Simulation summary

Formula	Space group	System	Functional	Remark	Result
Ca$_2$AgSbO$_6$	P2$_1$/m, #11	-	DFT (r2SCAN)	-	highest polar longitudinal frequency 707 cm-1
Sr$_2$Bi	I4/mmm, #139	-	r2SCAN+rVV10	-	rms displacement along one axis at 0 K (Sr) 0.049 Å; rms displacement along one axis at 0 K (Bi) 0.038 Å
Sr$_2$Ni(BO$_3$)$_2$	C2/m, #12	-	r2SCAN+U	-	isochoric specific heat at 298 K 0.535 J/(g K)
Ca$_3$TeS$_2$	P$\bar{3}$m1, #164	at 300 K	r2SCAN+rVV10	-	cubic forces at classical thermal displacements percent of harmonic 18; four phonon percent of heat carrying phonons scattering 9; tunnelling percent of conductivity 2
rhombohedral ScF$_3$	R$\bar{3}$c, #167	-	DFT (r2SCAN)	-	rms displacement at 298 K (Sc, c) 0.083 Å; rms displacement at 298 K (Sc, perpendicular to c) 0.083 Å; rms displacement at 298 K (F, c) 0.148 Å; rms displacement at 298 K (F, perpendicular to c) 0.142 Å
Cs$_2$NaAu$_3$(CN)$_6$	P6$_3$/mmc, #194	-	DFT (r2SCAN)	-	highest polar longitudinal frequency 2215 cm-1
AgCdInS3	Cm	electrons	HSE06 with spin–orbit coupling	-	Seebeck coefficient at 900 K (doping 1e+18 per cm³) -413 μV/K; Seebeck coefficient at 900 K (doping 1e+19 per cm³) -223 μV/K; Seebeck coefficient at 900 K (doping 1e+20 per cm³) -81 μV/K
BaAgZnF$_6$	C2, #5	-	r2SCAN and HSE06	-	electronic permittivity 2.33; ionic permittivity 6.92; refractive index 1.53; birefringence 0.128; reflectance below the gap 0.043; electronic polarisability 11.1 Å³ per formula unit
Ba2TiO4	P21/c	-	DFT (r2SCAN)	-	static permittivity 14
SrS$_2$	I4/mcm, #140	holes	r2SCAN with spin–orbit coupling	-	Seebeck coefficient at 300 K (doping 1e+18 per cm³) 449 μV/K; Seebeck coefficient at 300 K (doping 1e+19 per cm³) 256 μV/K; Seebeck coefficient at 300 K (doping 1e+20 per cm³) 96 μV/K; Seebeck coefficient at 300 K (doping 1e+21 per cm³) 31 μV/K
Ba$_3$Fe$_2$WO$_9$	P$\bar{3}$m1, #164	at 300 K	r2SCAN+U	-	frequency below which heat is carried in 100 nm grains (50%) 80 cm-1; frequency below which heat is carried in 100 nm grains (90%) 313 cm-1
HgZn3O4	Pmn21	-	DFT (r2SCAN)	-	rms displacement along one axis at 0 K (Hg) 0.040 Å; rms displacement along one axis at 0 K (Zn) 0.044 Å; rms displacement along one axis at 0 K (O) 0.056 Å
K$_3$Ta$_3$O$_6$(BO$_3$)$_2$	P$\bar{6}$2m, #189	-	DFT (r2SCAN)	without LO-TO splitting	top optical phonon 1338 cm⁻¹
Sr$_2$FeO$_3$Br	P4/nmm, #129	-	r2SCAN+U+rVV10 and HSE06	-	static permittivity 14
Y$_2$Ag$_2$Te$_3$S	Cm, #8	-	r2SCAN and r2SCAN+rVV10	-	refractive indices for light polarised (along z) 3.004; refractive indices for light polarised (along a) 3.081; refractive indices for light polarised (along b) 3.118
TlTbSe2	R-3m	-	r2SCAN+rVV10	-	rms displacement along one axis at 298 K (Tl) 0.148 Å; rms displacement along one axis at 298 K (Tb) 0.094 Å; rms displacement along one axis at 298 K (Se) 0.097 Å
GaPOS$_3$	P1, #1	-	DFT (r2SCAN)	signs depend on the cell's orientation	electrons' part of the Pockels coefficient (r52) -2.48 pm/V; electrons' part of the Pockels coefficient (r41) -2.27 pm/V; electrons' part of the Pockels coefficient (r63) -2.32 pm/V; electrons' part of the Pockels coefficient (r22) -1.94 pm/V; electrons' part of the Pockels coefficient (r51) -1.18 pm/V; electrons' part of the Pockels coefficient (r23) 1.12 pm/V
Sr$_2$Zr$_7$O$_{16}$	R$\bar{3}$, #148	at 600 K	DFT (r2SCAN)	-	lattice thermal conductivity (a) 3.2 W/(m K); lattice thermal conductivity (b) 3.2 W/(m K); lattice thermal conductivity (c) 3.6 W/(m K)
Mn(SeO$_3$)$_2$	P2$_1$/c, #14	at 300 K	r2SCAN+U	-	frequency below which heat is carried (50%) 54 cm-1; frequency below which heat is carried (90%) 133 cm-1
Ag$_2$GeO$_3$	Cmc2$_1$, #36	electrons in the conduction band	HSE06 with spin–orbit coupling	-	Seebeck coefficient at 600 K (doping 1e+18 per cm³) -455 μV/K; Seebeck coefficient at 600 K (doping 1e+19 per cm³) -261 μV/K; Seebeck coefficient at 600 K (doping 1e+20 per cm³) -98 μV/K
Mg$_3$Sn(CO$_3$)$_4$	R32, #155	electrons in the conduction band	HSE06 with spin–orbit coupling	-	Seebeck coefficient at 600 K (doping 1e+18 per cm³) -700 μV/K; Seebeck coefficient at 600 K (doping 1e+19 per cm³) -502 μV/K; Seebeck coefficient at 600 K (doping 1e+20 per cm³) -307 μV/K; Seebeck coefficient at 600 K (doping 1e+21 per cm³) -131 μV/K
Mg$_3$MnTe$_4$	Pmn2$_1$, #31	-	r2SCAN+rVV10 and HSE06	-	highest polar longitudinal frequency 286 cm-1
grattarolaite (Fe$_3$O$_3$(PO$_4$))	-	O 1s	r2SCAN+U	-	binding energy from the valence band top 528.57 eV
alpha-K$_2$Te$_2$	-	-	r2SCAN+rVV10 and r2SCAN	signs depend on the cell's orientation	piezoelectric stress coefficient (e11) -0.02 C/m²